Relaxed structures from a DFT study of B on C's site next to Cl on C's site in SiC (P63mc); 4H polytype, on the hexagonal site of C and the quasi-cubic site of C

They can include metastable forms, forms that only their symmetry keeps from distorting, and reference structures, such as a clean host or a free molecule. Many lattices were held, and may come from another functional. Learned potentials proposed many of the starting structures, and made any amorphous part.

A supercell with the defect (1 B, 78 C, 1 Cl and 80 Si atoms, charge +1, net moment 1 μB), relaxed in HSE06:
160
Lattice="-6.1558 10.6622 0 7.6948 -2.6655 -10.0772 -12.3116 -5.3311 0" pbc="T T T"
Si -3.075 -0.006 -10.068
Si 0.002 -0.004 -10.073
Si -4.619 2.669 -10.067
Si 1.546 2.667 -10.074
Si -3.079 5.333 -10.072
Si -4.614 -6.219 -8.202
C -6.202 -5.305 -8.216
C -3.025 -5.301 -8.213
C -7.695 -2.664 -8.189
C -4.62 -2.67 -8.184
C -1.527 -2.658 -8.194
C 1.545 -2.663 -8.187
C 4.622 -2.663 -8.183
C -9.232 -0.003 -8.189
C -6.155 0 -8.187
C -3.083 -0.004 -8.183
C 0.004 0.002 -8.186
C 3.074 0.002 -8.191
C -10.773 2.612 -8.214
C -7.699 2.665 -8.182
C -4.621 2.664 -8.181
C -1.541 2.662 -8.195
C 1.543 2.665 -8.183
C -6.143 5.337 -8.193
C -3.073 5.337 -8.184
C 0 5.33 -8.185
Si 0.006 -3.551 -7.562
Si -6.165 -3.55 -7.571
Si -3.063 -3.538 -7.58
Si -7.694 -0.889 -7.569
Si -4.62 -0.889 -7.557
Si -1.536 -0.882 -7.565
Si 1.535 -0.888 -7.564
Si 4.603 -0.884 -7.575
Si -9.233 1.766 -7.571
Si -6.155 1.775 -7.556
Si -3.079 1.775 -7.562
Si -0.002 1.779 -7.565
Si 3.077 1.777 -7.563
Si -7.673 4.447 -7.579
Si -4.609 4.443 -7.563
Si -1.54 4.435 -7.569
Si 1.54 4.44 -7.564
Si -3.077 7.109 -7.558
Si -0.002 7.096 -7.572
C -7.725 -6.224 -5.663
C -9.236 -3.554 -5.663
C -6.163 -3.538 -5.66
C -3.061 -3.514 -5.691
C -10.771 -0.89 -5.665
C -7.69 -0.885 -5.669
C -4.622 -0.893 -5.665
C -1.538 -0.871 -5.671
C 1.525 -0.891 -5.667
C -12.33 1.754 -5.662
C -9.223 1.764 -5.66
C -6.159 1.777 -5.663
C -3.084 1.772 -5.667
C -0.002 1.781 -5.668
Cl -10.803 4.427 -5.713
C -7.651 4.438 -5.69
C -4.599 4.439 -5.668
C -1.546 4.429 -5.671
C -6.15 7.111 -5.663
C -3.075 7.109 -5.663
Si -4.609 -2.652 -5.017
Si -7.718 -2.638 -5.033
Si -1.508 -2.622 -5.033
Si -9.221 -0.033 -5.033
Si -6.15 0.004 -5.035
Si -3.084 0.001 -5.043
Si -0.005 0.011 -5.042
Si 3.03 0.006 -5.036
Si -7.678 2.667 -5.016
Si -4.614 2.663 -5.04
Si -1.546 2.656 -5.044
Si 1.532 2.664 -5.042
Si -6.103 5.337 -5.03
Si -3.069 5.33 -5.04
Si -0.018 5.286 -5.039
Si -4.612 7.999 -5.036
Si -1.554 7.988 -5.019
Si -6.445 -5.171 -4.906
Si -10.779 2.337 -4.906
Si -8.917 5.515 -4.925
C -9.247 -5.332 -3.153
C -10.773 -2.664 -3.154
C -12.315 -0.014 -3.155
C -6.157 -0.001 -3.151
C -3.085 -0.004 -3.159
C 0 0.008 -3.156
C -4.617 2.663 -3.154
C -1.545 2.66 -3.157
C -3.064 5.331 -3.155
C -4.61 7.997 -3.152
C -7.699 -2.664 -3.148
C -4.633 -2.638 -3.143
C -9.232 -0.004 -3.148
C -10.788 2.62 -3.112
C -7.676 2.637 -3.143
C -13.853 2.662 -3.143
C -12.358 5.338 -3.111
B -9.241 5.325 -3.11
C -6.117 5.334 -3.146
C -7.676 8.024 -3.15
Si -10.78 -4.441 -2.529
Si -7.74 -4.427 -2.483
Si -12.319 -1.785 -2.531
Si -9.234 -1.777 -2.521
Si -6.157 -1.763 -2.515
Si -3.074 -1.775 -2.518
Si -10.78 0.84 -2.484
Si -13.848 0.879 -2.515
Si -7.682 0.879 -2.515
Si -4.616 0.888 -2.522
Si -1.549 0.883 -2.536
Si -12.327 3.544 -2.501
Si -9.21 3.513 -2.495
Si -15.395 3.554 -2.514
Si -6.149 3.556 -2.516
Si -3.081 3.554 -2.53
Si -7.649 6.244 -2.491
Si -4.597 6.219 -2.517
Si -10.795 6.258 -2.495
Si -6.147 8.895 -2.526
C -10.759 -4.451 -0.644
C -12.314 -1.764 -0.646
C -9.224 -1.773 -0.638
C -6.153 -1.773 -0.622
C -13.847 0.889 -0.622
C -10.773 0.878 -0.606
C -7.69 0.887 -0.622
C -4.616 0.889 -0.624
C -1.555 0.878 -0.647
C -9.234 3.531 -0.6
C -15.385 3.554 -0.621
C -12.308 3.555 -0.617
C -6.156 3.556 -0.621
C -3.085 3.559 -0.641
C -13.857 6.223 -0.605
C -10.79 6.229 -0.598
C -7.675 6.228 -0.594
C -4.609 6.22 -0.622
C -9.231 8.881 -0.62
C -6.149 8.879 -0.638
Si -10.773 -2.666 -0.043
Si -7.692 -2.658 -0.003
Si -12.317 -0.004 -0.002
Si -9.224 -0.003 -0.003
Si -6.154 0 -0.002
Si -3.081 -0.005 -0.01
Si -0.002 -0.001 -0.046
Si -13.851 2.664 0
Si -4.618 2.667 -0.01
Si -1.543 2.661 -0.048
Si -15.394 5.327 -0.002
Si -9.234 5.328 -0.018
Si -3.078 5.328 -0.007
Si -7.688 7.998 0
Si -4.617 7.995 -0.008
